one H2O molecule on suspended single-layer hexagonal BN containing a triangular four-atom vacancy, one N and its three neighbours removed, with 6 edge atoms each passivated by a single H, activated complex for permeation by r2SCAN+rVV10 => vertical distance from the center of mass (COM) to the sheet's midplane 0.02 Å, in-plane c.m. offset from the middle of the defect 0.20 Å, acute angle between the line from the molecule's O to the mean of its H and the sheet's normal 78 degrees, net Bader charge on the molecule -0.04 e, r_min between molecular H and sheet H 1.78 Å, nearest H–N distance (H in the molecule, N in the sheet) 1.83 Å
fluorinated bixbyite In2O3(111) with 3.4 F/nm², ligand transfer F* + Al(CH3)3 → CH3* + AlF(CH3)2, which hands CH3 to a top In atom (originally bonded to 3 O and 3 F; already with 2 CH3 in place of as many F; already 2.7 Å from its original site), 1.78 nm² surface cell by r2SCAN+rVV10 (remark: not checked against measurements; other bonds change too) => ΔE (separated reactants → separated products) -0.58 eV, energy change from the separated reactants to the products as adsorbed, desorption not included -3.39 eV, energy change on desorption of the gaseous product 2.81 eV
monoclinic HfO2(-111) with hydroxyl coverages of 2.3 OH/nm² (terminal) and 2.3 OH/nm² (bridging), reaction O-H* + Cu(dmap)2 → O-Cu(dmap)* + Hdmap (first ligand exchange; dmap = 1-dimethylamino-2-propoxo), 1.31 nm² surface cell by RPBE//r2SCAN+rVV10 (remark: not checked against measurements) => reactant adsorption energy (negative if bound) 0.57 eV, energy of the separated products relative to the separated reactants 0.36 eV, reaction energy ΔE, separated reactants → separated products, at the most favorable site found -0.22 eV, E_rxn with the gaseous product still adsorbed, relative to the separated reactants 0.22 eV, ΔE_des of the gaseous product 0.14 eV
N2OSi2, oxygen recoil atom, Si2N2O-type structure (a > b > c), 2 Si neighbours, 200 atoms, 0 K, knock-on launched ≈3° from [100], 18° off the nearest bonded-neighbour direction, 0.5 Å impact parameter with the Si atom 1.6 Å ahead by r2SCAN molecular dynamics => peak displacement of the struck atom (32.6 eV recoil) 3.25 Å, peak displacement of the struck atom (35.7 eV recoil) 3.99 Å
a single Au adatom on Ni(100) by RPBE (remark: the same calculation in r2SCAN+rVV10 missed its lab check on metal adatoms) => adsorption energy relative to the free atom (negative = bound) -2.833 eV
reaction of GeH4 with (CH3)3CNH2 to form GeH3NHC(CH3)3 and H2 in the gas phase by ωB97M-V//ωB97X-D3(BJ) => enthalpy of reaction at 298 K 13.9 kJ mol⁻¹, ΔGr at 1 bar and 100 °C 22.6 kJ mol⁻¹, ΔGr at 1 bar and 200 °C 24.7 kJ mol⁻¹, ΔGr at 1 bar and 300 °C 26.5 kJ mol⁻¹, ΔGr at 1 bar and 400 °C 28.0 kJ mol⁻¹
Y in place of Hf at the 180° domain wall on (010) in polar orthorhombic (Pca21) HfO2, with the tetragonal pattern kept and the polar layers in register, at -2% biaxial strain across the polar axis, charge -1, defect at (0, 0, 0) of the non-polar parent's cell, one defect per 52 Å² of wall by r2SCAN+rVV10 (remark: not checked against measurements; uncorrected for its images' field, which can attract the wall) => absolute value of the defect energy difference between the two domains 0.000 eV
H transfer from adsorbed CH3CH2CH3 to the Ni/Si-terminated NiSi(010) surface (unit cell with b < a < c) to give CH3CHCH3* and H* by rev-vdW-DF2 (remark: not checked against measurements) => surface reaction energy ΔE, each adsorbate in its own cell -0.52 eV